Simulation summary

| Formula | Symmetry | Theory | Formation energy [eV/atom] |
|---|---|---|---|
| Dy-Zn-Ga compound DyZnGa | No. 194 | r2SCAN meta-GGA | -0.7 |
| MgZnO2 (magnesium zinc oxide) | No. 156 | r2SCAN meta-GGA | -2.3 |